compound; symmetry; case; method; remark; isotropic hyperfine interaction with the ²⁹Si nucleus [MHz]; anisotropic part b of the silicon-29 hyperfine interaction (where A∥ = a + 2b) [MHz]
diamond cubic Si; Fd-3m; Al on Si's site next to Al on Si's site, charge -1, spin 1/2, about D3d symmetry, nucleus: Si with 4 Si at 2.35 to 2.36 Å, 3.74 Å from the atom with the most spin, mean of 6 alike; DD-PBE0 on HSE06 geometries; the isotropic part lacks core polarization; -15.3; -3.55
sinoite (Si2N2O); -; v(O) defect, charge +1, spin 1/2, about Cs symmetry, nucleus: Si with 1 O at 1.62 Å and 3 N at 1.71 to 1.75 Å, 3.0 Å from the atom with the most spin, mean of 2 alike; PBEsol on HSE06 geometries; "this charge is never the stable one; the isotropic part lacks core polarization"; -8.16; -0.92
beta-Si3N4; -; C(Si) defect, charge +1, spin 1/2, about Cs symmetry, nucleus: Si with 4 N at 1.73 to 1.75 Å, 3.34 Å from the atom with the most spin, mean of 2 alike; DFT-HSE06; the isotropic part lacks core polarization; 2.56; -0.52
4H-SiC; P63mc; Si on C's site next to a vacancy of C, 4H polytype, charge -1, spin 1/2, on the quasi-cubic site of C and the quasi-cubic site of C, about C1 symmetry, nucleus: Si with 4 Si at 2.17 to 2.22 Å, part of the defect, 3.35 Å from the atom with the most spin; PBEsol on HSE06 geometries; the isotropic part lacks core polarization; 3.46; 0.42
HfSiO4; I41/amd, tetragonal; N(O) defect, charge +2, spin 1/2, about C1 symmetry, nucleus: Si with 4 O at 1.60 to 1.77 Å, 2.57 Å from the atom with the most spin; DFT-HSE06; "a lower, rearranged state exists; the isotropic part lacks core polarization"; -23.6; -3.49
corundum (Al2O3); -; Si(Al)–H(i) pair, charge +1, spin 1/2, about C1 symmetry, nucleus: Si with 6 O at 1.76 to 1.88 Å, part of the defect, 3.61 Å from the atom with the most spin; PBEsol on HSE06 geometries; "this charge is never the stable one; the isotropic part lacks core polarization"; -13.6; -0.79
monoclinic ZrO2; P21/c; Si on Zr's site, charge -1, spin 1/2, about C1 symmetry, nucleus: Si with 3 O at 1.66 to 1.69 Å, part of the defect and with the most spin; DD-PBE0 on HSE06 geometries; the isotropic part lacks core polarization; -1626; -59.6
zinc blende SiGe; F-43m, cubic; P(Si)–H(i) pair, an ordered alloy, charge +1, spin 1/2, about C3v symmetry, nucleus: Si with 4 Ge at 2.36 to 2.40 Å, 2.36 Å from the atom with the most spin, mean of 3 alike; r²SCAN on HSE06 geometries; "this charge is never the stable one; the isotropic part lacks core polarization"; 8.15; -1.11
alpha-quartz SiO2; P3221; As on Si's site next to C on O's site, charge 0, spin 1/2, about C1 symmetry, nucleus: Si with 3 O at 1.60 to 1.63 Å and 1 C at 1.85 Å, 1.85 Å from the atom with the most spin; PBEsol on HSE06 geometries; the isotropic part lacks core polarization; 38.3; -2.00